Calculated properties

[r²SCAN+U shifted to the HSE06 gap] LiCoRuF₆ (lithium cobalt ruthenium fluoride) (P3̄1c, no. 163): computed excess of the optical onset over the energy gap = 0.17 eV, photon energy at which the direct absorption coefficient reaches 10 μm⁻¹ = 4.32 eV, optical absorption coefficient for vertical transitions at a wavelength of 589 nm = 0.00 per μm, ideal solar conversion efficiency of a 0.5 micron thick PV cell without phonon-assisted absorption = 2.2 %
[r²SCAN+rVV10 shifted to the HSE06 gap] VPS₄ (C2/m, no. 12): computed excess of the optical onset over the energy gap = 0.00 eV, photon energy at which the direct absorption coefficient reaches 10 μm⁻¹ = 1.24 eV, optical absorption coefficient for vertical transitions at a wavelength of 589 nm = 45 per μm, ideal solar conversion efficiency of a 0.5 micron thick PV cell without phonon-assisted absorption = 29.0 %
[r²SCAN+rVV10 shifted to the HSE06 gap] BaAu₂As₄ (barium gold arsenide) (Fddd, no. 70): computed excess of the optical onset over the energy gap = 0.60 eV, photon energy at which the direct absorption coefficient reaches 10 μm⁻¹ = 1.79 eV, optical absorption coefficient for vertical transitions at a wavelength of 589 nm = 18 per μm, ideal solar conversion efficiency of a 0.5 micron thick PV cell without phonon-assisted absorption = 14.1 %
[r²SCAN shifted to the HSE06 gap] Pd₂OF₂ (P1, no. 1): computed excess of the optical onset over the energy gap = 0.23 eV, photon energy at which the direct absorption coefficient reaches 10 μm⁻¹ = 1.65 eV, optical absorption coefficient for vertical transitions at a wavelength of 589 nm = 21 per μm, ideal solar conversion efficiency of a 0.5 micron thick PV cell without phonon-assisted absorption = 25.8 %
[r²SCAN shifted to the HSE06 gap+SOC] WMo₂Te₆ (tungsten molybdenum telluride) (P3m1, no. 156): computed excess of the optical onset over the energy gap = 0.27 eV, photon energy at which the direct absorption coefficient reaches 10 μm⁻¹ = 1.69 eV, optical absorption coefficient for vertical transitions at a wavelength of 589 nm = 29 per μm, ideal solar conversion efficiency of a 0.5 micron thick PV cell without phonon-assisted absorption = 24.5 %
[r²SCAN+rVV10 shifted to the HSE06 gap] Na₃CeY₃Se₈ (sodium cerium yttrium selenide) (R3̄m, no. 166): computed excess of the optical onset over the energy gap = 0.31 eV, photon energy at which the direct absorption coefficient reaches 10 μm⁻¹ = 2.65 eV, optical absorption coefficient for vertical transitions at a wavelength of 589 nm = 0.00 per μm, ideal solar conversion efficiency of a 0.5 micron thick PV cell without phonon-assisted absorption = 13.4 %
[r²SCAN shifted to the HSE06 gap] Y₃OsO₇ (yttrium osmium oxide) (C222₁, no. 20): computed excess of the optical onset over the energy gap = 0.27 eV, photon energy at which the direct absorption coefficient reaches 10 μm⁻¹ = 3.10 eV, optical absorption coefficient for vertical transitions at a wavelength of 589 nm = 0.00 per μm, ideal solar conversion efficiency of a 0.5 micron thick PV cell without phonon-assisted absorption = 10.5 %
[r²SCAN shifted to the HSE06 gap] CoPSe (Pbca): computed excess of the optical onset over the energy gap = 0.44 eV, photon energy at which the direct absorption coefficient reaches 10 μm⁻¹ = 2.17 eV, optical absorption coefficient for vertical transitions at a wavelength of 589 nm = 5.3 per μm, ideal solar conversion efficiency of a 0.5 micron thick PV cell without phonon-assisted absorption = 19.0 %
[r²SCAN+rVV10 shifted to the HSE06 gap] Rb₂La₂US₆ (rubidium lanthanum uranium sulfide) (C2/m, no. 12): computed excess of the optical onset over the energy gap = 0.74 eV, photon energy at which the direct absorption coefficient reaches 10 μm⁻¹ = 4.49 eV, optical absorption coefficient for vertical transitions at a wavelength of 589 nm = 0.00 per μm, ideal solar conversion efficiency of a 0.5 micron thick PV cell without phonon-assisted absorption = 2.8 %
[r²SCAN+U shifted to the HSE06 gap] Co2PaO4 (Imma): computed excess of the optical onset over the energy gap = 0.10 eV, photon energy at which the direct absorption coefficient reaches 10 μm⁻¹ = 1.83 eV, optical absorption coefficient for vertical transitions at a wavelength of 589 nm = 29 per μm, ideal solar conversion efficiency of a 0.5 micron thick PV cell without phonon-assisted absorption = 29.0 %
[r²SCAN shifted to the HSE06 gap] Al₂MoO₆ (aluminum molybdenum oxide) (P4₂/mnm, no. 136): computed excess of the optical onset over the energy gap = 0.91 eV, photon energy at which the direct absorption coefficient reaches 10 μm⁻¹ = 3.72 eV, optical absorption coefficient for vertical transitions at a wavelength of 589 nm = 0.00 per μm, ideal solar conversion efficiency of a 0.5 micron thick PV cell without phonon-assisted absorption = 3.2 %
[r²SCAN+U shifted to the HSE06 gap] CaMn2ZrO6 (R3): computed excess of the optical onset over the energy gap = 0.36 eV, photon energy at which the direct absorption coefficient reaches 10 μm⁻¹ = 1.80 eV, optical absorption coefficient for vertical transitions at a wavelength of 589 nm = 27 per μm, ideal solar conversion efficiency of a 0.5 micron thick PV cell without phonon-assisted absorption = 20.5 %
[r²SCAN shifted to the HSE06 gap] Cu₂ErPrO₂S₂ (P4mm, no. 99) (remark: 4f levels left out): computed excess of the optical onset over the energy gap = 0.06 eV, photon energy at which the direct absorption coefficient reaches 10 μm⁻¹ = 3.69 eV, optical absorption coefficient for vertical transitions at a wavelength of 589 nm = 0.00 per μm, ideal solar conversion efficiency of a 0.5 micron thick PV cell without phonon-assisted absorption = 8.8 %
[r²SCAN+rVV10 shifted to the HSE06 gap] CsLiTcI₆ (cesium lithium technetium iodide) (P312, no. 149): computed excess of the optical onset over the energy gap = 0.02 eV, photon energy at which the direct absorption coefficient reaches 10 μm⁻¹ = 2.15 eV, optical absorption coefficient for vertical transitions at a wavelength of 589 nm = 6.7 per μm, ideal solar conversion efficiency of a 0.5 micron thick PV cell without phonon-assisted absorption = 21.7 %
[r²SCAN+rVV10 shifted to the HSE06 gap] NaGa₂I₃ (sodium gallium iodide) (I4/mmm, no. 139): computed excess of the optical onset over the energy gap = 0.02 eV, photon energy at which the direct absorption coefficient reaches 10 μm⁻¹ = 2.86 eV, optical absorption coefficient for vertical transitions at a wavelength of 589 nm = 0.00 per μm, ideal solar conversion efficiency of a 0.5 micron thick PV cell without phonon-assisted absorption = 17.7 %
[r²SCAN shifted to the HSE06 gap] TiV₂Se₄ (titanium vanadium selenide) (C2/m, no. 12): computed excess of the optical onset over the energy gap = 0.08 eV, photon energy at which the direct absorption coefficient reaches 10 μm⁻¹ = 0.79 eV, optical absorption coefficient for vertical transitions at a wavelength of 589 nm = 36 per μm, ideal solar conversion efficiency of a 0.5 micron thick PV cell without phonon-assisted absorption = 18.8 %